Simulation summary

clean monoclinic HfO$_{2}$($\bar{1}$11) surface, one impact of a neutral 50 eV Ar atom, incident along the normal, aimed at a point 0.1 Å from the middle of the widest gap between the top atoms, on a line that passes 0.30 Å from O 2.0 Å below the top and 1.78 Å from Hf 1.5 Å below the top, slab at 0 K; DFT (r2SCAN) (remark: not checked against measurements; one trajectory, not a mean); lasting energy change (of the relaxed slab holding the Ar and whatever left it, at rest, over the untouched slab and the free projectile): 8.38 eV
zinc blende aluminium phosphide (F$\bar{4}$3m), substitutional tin on the phosphorus site (Sn$_{\mathrm{P}}$), μ$_{i}$ = μ$_{i}$(pure element) for every species; r²SCAN with HSE06 band edges (remark: not checked against measurements); formation energy for E$_{F}$ in the middle of the band gap: 3.55 eV; equilibrium charge state for a mid-gap Fermi level: 0.00 e
reduced-density amorphous InGaZnO$_{4}$ (ρ = 5.24 g cm⁻³), Ga atom (bonded to 4 O; 3.86 Å from the defect) at an O vacancy (charge 0; the missing O was bonded to 2 Ga and 1 Zn; nearest metals Ga at 1.5 Å, Ga at 1.6 Å, Zn at 1.9 Å, Zn at 3.1 Å and Ga at 3.7 Å); LAK on r²SCAN geometries (remark: such values missed their lab check; a learned potential made the glass); ⁷¹Ga C_Q: 21.8 MHz
manganese–rhenium neutral-atom pair in isolation, lowest-lying state found, unrestricted orbitals; scalar-relativistic r²SCAN; expectation value of S² at a separation of 1.3 Å: 2.02; expectation value of S² at a separation of 1.4 Å: 2.03; expectation value of S² at a separation of 1.5 Å: 2.05; expectation value of S² at a separation of 1.6 Å: 2.13; expectation value of S² at a separation of 1.8 Å: 2.99; expectation value of S² at a separation of 2 Å: 4.65
beta1-trinickel silicide, r²SCAN geometry; LAK; G/A (ballistic) across (001): 0.313 ×10¹⁵ S/m²; G/A (ballistic) across (110): 0.348 ×10¹⁵ S/m²; G/A (ballistic) across (111): 0.351 ×10¹⁵ S/m²
Re (rhenium) (P6$_{3}$/mmc), interstitial O at the I2 stacking fault on (0001); DFT (r2SCAN); QTAIM charge of O at the energetically most favorable site in the fault: -1.17 e; nearest-neighbour distance of O at the lowest-energy site in the fault: 1.987 Å; QTAIM charge of O at a site remote from the fault: -1.16 e; d$_{NN}$(O) far from the fault: 1.931 Å; defect relaxation volume away from the fault, in the bulk-like region: 9.8 Å3
Ru (ruthenium metal) (P6$_{3}$/mmc), Ge on Ru's site at the I2 stacking fault on (0001); DFT (r2SCAN) (remark: not checked against measurements; the reference site may not be converged); E$_{seg}$ at the site nearest the fault plane, negative for binding: -0.519 eV
zircon-type hafnium orthosilicate, substitutional boron on the oxygen site (B$_{\mathrm{O}}$), best-case growth conditions for incorporation, μ_B = -0.15 eV and μ_O = -4.37 eV with the elemental standard states as zero; r²SCAN with HSE06 band edges (remark: not checked against measurements); formation energy (charge -3, Fermi level at VBM): 21.22 eV; formation energy for E$_{F}$ in the middle of the band gap: 4.53 eV